With HSE06, we obtain for Tc incorporated on the Sn sublattice in rutile SnO2 (charge 0, spin 3/2, about D2h symmetry, nucleus: O with 3 Sn at 2.06 to 2.07 Å, 3.81 Å from the atom with the most spin, mean of 4 alike) a ¹⁷O A_iso of -1.90 MHz, an anisotropic part b of the ¹⁷O hyperfine interaction (A∥ = a_iso + 2b) of -0.29 MHz, a C_Q(¹⁷O) of 6.63 MHz, an electric field gradient asymmetry parameter of 0.10, a spin density integrated over the atom's Voronoi cell of 0.005 electrons and a N_s↑ − N_s↓ in the atom's PAW sphere of 0.001 electrons.

With PBEsol on HSE06 geometries, we obtain for a complex of N incorporated on the O sublattice and N incorporated on the O sublattice in ordered Hf0.5Zr0.5O2 (Pc) (polar orthorhombic phase, Hf and Zr in alternate (001) planes, charge -1, spin 1/2, on the O site with 2 Hf and 1 Zr at a mean 2.11 Å and the O site with 2 Hf and 2 Zr at a mean 2.19 Å, about C1 symmetry, nucleus: O with 2 Zr at 2.02 to 2.22 Å and 1 Hf at 2.11 Å, 2.86 Å from the atom with the most spin) (remark: this charge is never the stable one) a ¹⁷O A_iso of -8.29 MHz, an anisotropic part b of the ¹⁷O hyperfine interaction (A∥ = a_iso + 2b) of -4.18 MHz and a spin density integrated over the atom's Voronoi cell of 0.025 electrons.

With r2SCAN on HSE06 geometries, we obtain for Mn on Ti's site in tetragonal SrTiO3 (I4/mcm) (charge -2, spin 5/2, about Ci symmetry, nucleus: O with 1 Ti at 1.81 Å, 1 Mn at 2.08 Å and 4 Sr at 2.66 to 2.85 Å, 2.08 Å from the atom with the most spin, mean of 6 alike) (remark: some of the distortion may be the host's own; in a test radical the isotropic part was over 25% off the all-electron value) a ¹⁷O A_iso of -10.8 MHz and an anisotropic part b of the ¹⁷O hyperfine interaction (A∥ = a_iso + 2b) of -1.02 MHz.

With HSE06, we obtain for a complex of an O monovacancy and Li incorporated on the Ga sublattice in monoclinic Ga2O3 (charge -1, spin 1/2, on the O site with 3 Ga at a mean 1.91 Å and the Ga site with 6 O at a mean 2.00 Å, about C1 symmetry, nucleus: O with 4 Ga at 1.90 to 2.06 Å, 1.9 Å from the atom with the most spin) (remark: this charge is never the stable one) a ¹⁷O A_iso of -40.1 MHz, an anisotropic part b of the ¹⁷O hyperfine interaction (A∥ = a_iso + 2b) of -8.09 MHz, a C_Q(¹⁷O) of -2.17 MHz, an electric field gradient asymmetry parameter of 0.02, a spin density integrated over the atom's Voronoi cell of 0.049 electrons and a N_s↑ − N_s↓ in the atom's PAW sphere of 0.005 electrons.

Calculations on a complex of H in an interstitial position and La incorporated on the Hf sublattice in HfO2 (Pca21) (charge -1, spin 1/2, about C1 symmetry, nucleus: O with 2 Hf at 2.00 to 2.03 Å and 1 La at 2.40 Å, 2.47 Å from the atom with the most spin) with r2SCAN on HSE06 geometries (remark: this charge is never the stable one; the electron may be partly the host's own; in a test radical the isotropic part was over 25% off the all-electron value) yield a ¹⁷O A_iso of -11.2 MHz and an anisotropic part b of the ¹⁷O hyperfine interaction (A∥ = a_iso + 2b) of -6.05 MHz.

With HSE06, we obtain for a complex of an O monovacancy and F incorporated on the O sublattice in hexagonal La2O3 (P-3m1) (charge -2, spin 3/2, on the O site with 6 La at a mean 2.73 Å and the O site with 4 La at a mean 2.39 Å, about Cs symmetry, nucleus: O with 4 La at 2.30 to 2.48 Å, 4.63 Å from the atom with the most spin) (remark: the ground state is unsure) a ¹⁷O A_iso of -1.22 MHz, an anisotropic part b of the ¹⁷O hyperfine interaction (A∥ = a_iso + 2b) of 1.08 MHz, a C_Q(¹⁷O) of -1.27 MHz, an electric field gradient asymmetry parameter of 0.83, a spin density integrated over the atom's Voronoi cell of 0.122 electrons and a N_s↑ − N_s↓ in the atom's PAW sphere of 0.001 electrons.

With r2SCAN on HSE06 geometries, we obtain for a complex of N incorporated on the O sublattice and N incorporated on the O sublattice in InGaZnO4 (P2/m) (Ga and Zn ordered in rows, charge +1, spin 1/2, on the O site with 2 Ga and 2 Zn at a mean 1.99 Å and the O site with 2 Ga and 2 Zn at a mean 1.99 Å, about C2h symmetry, nucleus: O with 2 Ga at 1.87 to 1.93 Å and 2 Zn at 1.98 to 2.25 Å, 2.83 Å from the atom with the most spin, mean of 4 alike) (remark: in a test radical the isotropic part was over 25% off the all-electron value) a ¹⁷O A_iso of 1.60 MHz and an anisotropic part b of the ¹⁷O hyperfine interaction (A∥ = a_iso + 2b) of -1.89 MHz.

With PBEsol on HSE06 geometries, we obtain for a complex of N incorporated on the O sublattice and Ge incorporated on the Y sublattice in cubic Y2O3 (charge +1, spin 1/2, on the Y site with 6 O at a mean 2.28 Å, about C1 symmetry, nucleus: O with 3 Y at 2.18 to 2.22 Å, 2.75 Å from the atom with the most spin) a ¹⁷O A_iso of -14.9 MHz, an anisotropic part b of the ¹⁷O hyperfine interaction (A∥ = a_iso + 2b) of -17.8 MHz, a C_Q(¹⁷O) of -1.78 MHz and a spin density integrated over the atom's Voronoi cell of 0.116 electrons.

Calculations on Tc on Ti's site in rutile TiO2 (P42/mnm) (charge +2, spin 1/2, about C2 symmetry, nucleus: O with 3 Ti at 1.87 to 2.00 Å, 4.6 Å from the atom with the most spin, mean of 4 alike) with DD-PBE0 on HSE06 geometries yield a ¹⁷O A_iso of -0.98 MHz, an anisotropic part b of the ¹⁷O hyperfine interaction (A∥ = a_iso + 2b) of -0.43 MHz, a C_Q(¹⁷O) of 1.46 MHz and a spin density integrated over the atom's Voronoi cell of 0.002 electrons.

With HSE06, we obtain for a complex of interstitial O and S incorporated on the O sublattice in α-quartz SiO2 (charge +1, spin 1/2, about C1 symmetry, nucleus: O with 1 S at 1.57 Å and 1 Si at 1.69 Å, 1.57 Å from the atom with the most spin) a ¹⁷O A_iso of -22.9 MHz, an anisotropic part b of the ¹⁷O hyperfine interaction (A∥ = a_iso + 2b) of -38.8 MHz, a C_Q(¹⁷O) of -8.37 MHz, an electric field gradient asymmetry parameter of 0.40, a spin density integrated over the atom's Voronoi cell of 0.209 electrons and a N_s↑ − N_s↓ in the atom's PAW sphere of 0.004 electrons.

With r2SCAN on HSE06 geometries, we obtain for a complex of Si incorporated on the Al sublattice and Mg incorporated on the Al sublattice in theta-Al2O3 (charge +1, spin 1/2, on the Al site with 4 O at a mean 1.77 Å and the Al site with 6 O at a mean 1.93 Å, about C1 symmetry, nucleus: O with 3 Al at 1.76 to 1.89 Å, 2.96 Å from the atom with the most spin) (remark: HSE06, which gave the structure, may spread the hole too far; in a test radical the isotropic part was over 25% off the all-electron value) a ¹⁷O A_iso of -8.44 MHz and an anisotropic part b of the ¹⁷O hyperfine interaction (A∥ = a_iso + 2b) of -8.92 MHz.

With HSE06, we obtain for Ca on Zr's site next to Cl on O's site in monoclinic ZrO2 (P21/c) (charge -2, spin 1/2, on the O site with 3 Zr at a mean 2.09 Å, about C1 symmetry, nucleus: O with 4 Zr at 2.16 to 2.29 Å, 3.75 Å from the atom with the most spin) a ¹⁷O A_iso of -0.82 MHz, an anisotropic part b of the ¹⁷O hyperfine interaction (A∥ = a_iso + 2b) of -2.39 MHz, a C_Q(¹⁷O) of -0.49 MHz, an electric field gradient asymmetry parameter of 0.65, a spin density integrated over the atom's Voronoi cell of 0.024 electrons and a p-orbital spin population in the atom's PAW sphere of 0.008 electrons.

Calculations on a complex of La incorporated on the Hf sublattice and La incorporated on the Hf sublattice in hafnon (HfSiO4) (charge -1, spin 1/2, about C2h symmetry, nucleus: O with 1 Si at 1.62 Å, 1 Hf at 2.11 Å and 1 La at 2.45 Å, 2.98 Å from the atom with the most spin, mean of 4 alike) with r2SCAN on HSE06 geometries (remark: in a test radical the isotropic part was over 25% off the all-electron value) yield a ¹⁷O A_iso of -1.31 MHz and an anisotropic part b of the ¹⁷O hyperfine interaction (A∥ = a_iso + 2b) of -2.12 MHz.

Calculations on a complex of P incorporated on the Si sublattice and N incorporated on the O sublattice in zircon (ZrSiO4) (charge -1, spin 1/2, about C1 symmetry, nucleus: O with 1 Si at 1.61 Å and 2 Zr at 2.19 to 2.22 Å, 2.22 Å from the atom with the most spin) with HSE06 (remark: this charge is never the stable one) yield a ¹⁷O A_iso of 6.31 MHz, an anisotropic part b of the ¹⁷O hyperfine interaction (A∥ = a_iso + 2b) of -1.71 MHz, a spin density integrated over the atom's Voronoi cell of 0.040 electrons, a N_s↑ − N_s↓ in the atom's PAW sphere of -0.001 electrons and a p-orbital spin population in the atom's PAW sphere of 0.001 electrons.

With r2SCAN on HSE06 geometries, we obtain for a complex of F incorporated on the O sublattice and B incorporated on the Mg sublattice in rock-salt MgO (charge -1, spin 1/2, about Cs symmetry, nucleus: O with 5 Mg at 1.98 to 2.06 Å, 3.24 Å from the atom with the most spin) (remark: in a test radical the isotropic part was over 25% off the all-electron value) a ¹⁷O A_iso of -9.31 MHz and an anisotropic part b of the ¹⁷O hyperfine interaction (A∥ = a_iso + 2b) of -1.46 MHz.

Calculations on a complex of Si incorporated on the In sublattice and Mg incorporated on the In sublattice in bixbyite In2O3 (charge +1, spin 1/2, on the In site with 6 O at a mean 2.18 Å and the In site with 6 O at a mean 2.19 Å, about C1 symmetry, nucleus: O with 4 In at 2.13 to 2.23 Å, 2.67 Å from the atom with the most spin) with PBEsol on HSE06 geometries (remark: a lower, rearranged state exists) yield a ¹⁷O A_iso of -1.61 MHz, an anisotropic part b of the ¹⁷O hyperfine interaction (A∥ = a_iso + 2b) of -12.2 MHz, a C_Q(¹⁷O) of 0.00 MHz and a spin density integrated over the atom's Voronoi cell of 0.073 electrons.

Calculations on Ga on Ge's site next to a vacancy of O in rutile GeO2 (P42/mnm) (charge 0, spin 1/2, about Cs symmetry, nucleus: O with 2 Ge at 1.86 to 1.88 Å and 1 Ga at 1.89 Å, 1.86 Å from the atom with the most spin) with PBEsol on HSE06 geometries (remark: this charge is never the stable one) yield a ¹⁷O A_iso of -119 MHz, an anisotropic part b of the ¹⁷O hyperfine interaction (A∥ = a_iso + 2b) of -10.3 MHz, a C_Q(¹⁷O) of 8.03 MHz and a spin density integrated over the atom's Voronoi cell of 0.077 electrons.